Simulation summary

PBEsol gives a trigonal BiHgRbBr6(11-20) slab in P312, no. 149 (14.6 Å slab) (remark: doubtful: the cells may differ in a second way, such as a distortion that only some of them made, so their differences needn't come from the stated change) a surface energy of 0.09 J/m².

HSE06 predicts that a monoclinic CuNbTe2(010) slab in P21/m, no. 11 (7.5 Å slab) (remark: doubtful: it includes the strain energy of another functional's geometry) has a surface energy of 0.52 J/m².

r2SCAN predicts that the (100) surface of CsAgBiCl6 in C2 (3.6 Å film) has a surface energy of 0.17 J/m².

r2SCAN gives an orthorhombic RuTa2Sc(010) slab in Immm, no. 71 (9.0 Å slab) a surface energy of 2.18 J/m².

r2SCAN predicts that a tetragonal Cu3ScY2(101) slab in P4/mmm, no. 123 (12.7 Å slab) has a surface energy of 1.53 J/m².

PBEsol gives the (101) surface of InBi in P4/nmm (13.8 Å film) a surface energy of 0.39 J/m².

r2SCAN+SOC predicts that the (100) surface of MgLaAgSi2 in I-4m2 (6.4 Å film) has a surface energy of 1.28 J/m².

HSE06 predicts that a tetragonal RuMo4Nb5(110) slab in P4/mmm, no. 123 (6.8 Å slab) (remark: doubtful: it includes the strain energy of another functional's geometry) has a surface energy of 3.00 J/m².

PBEsol gives a trigonal Bi2SrO6(11-20) slab in P-31m, no. 162 (5.6 Å slab) a surface energy of 0.93 J/m².

HSEsol predicts that a monoclinic Co2Fe(110) slab in C2/m, no. 12 (13.6 Å slab) (remark: doubtful: it includes the strain energy of another functional's geometry) has a surface energy of 2.82 J/m².

r2SCAN predicts that a monoclinic Fe5O8(110) slab in C2/m, no. 12 (4.8 Å slab) has a surface energy of 0.85 J/m².

HSE06 gives the (110) surface of ScAgCuIn in F-43m (13.8 Å film) (remark: doubtful: it includes the strain energy of another functional's geometry) a surface energy of 1.26 J/m².

HSE06 predicts that the (110) surface of NbRuCu in I4mm (9.1 Å film) (remark: doubtful: it includes the strain energy of another functional's geometry) has a surface energy of 2.32 J/m².

PBEsol gives a rhombohedral Mo3W4(11-20) slab in R3m, no. 160 (8.9 Å slab) a surface energy of 3.39 J/m².

LDA gives a rhombohedral SnPbO3(11-20) slab in R-3, no. 148 (10.9 Å slab) (remark: doubtful: it includes the strain energy of another functional's geometry) a surface energy of 0.81 J/m².

MS1 predicts that a cubic Zn3Mo(111) slab in Pm-3m, no. 221 (6.6 Å slab) (remark: doubtful: it includes the strain energy of another functional's geometry) has a surface energy of 2.05 J/m².

r2SCAN+rVV10 gives the (111) surface of L12 Mn3Sb in Pm-3m (8.7 Å film) a surface energy of 1.12 J/m².

HSE06 predicts that the (001) surface of YbNi4As2 in P42/mnm (9.2 Å film) (remark: doubtful: it includes the strain energy of another functional's geometry) has a surface energy of 1.55 J/m².

PBEsol+SOC predicts that a tetragonal CuCo3(110) slab in P4/mmm, no. 123 (3.5 Å slab) has a surface energy of 2.50 J/m².

r2SCAN gives a monoclinic LaSrO4(010) slab in Cm, no. 8 (4.1 Å slab) a surface energy of 0.80 J/m².

r2SCAN+D3(BJ)-ATM gives a tetragonal Ti5GeSb2(101) slab in I4/mcm, no. 140 (11.5 Å slab) (remark: doubtful: it includes the strain energy of another functional's geometry) a surface energy of 1.79 J/m².

r2SCAN predicts that the (10-10) surface of NiWP2 in P63/mmc (8.6 Å film) has a surface energy of 1.90 J/m².

PET-MAD-S 1.6 (machine-learned potential) predicts that a hexagonal ZnV4C2S(11-20) slab in P-6m2, no. 187 (4.5 Å slab) has a surface energy of 2.24 J/m².

HSE06 predicts that a rhombohedral Ni3Ge2(0001) slab in R-3m, no. 166 (6.1 Å slab) (remark: doubtful: it includes the strain energy of another functional's geometry) has a surface energy of 1.46 J/m².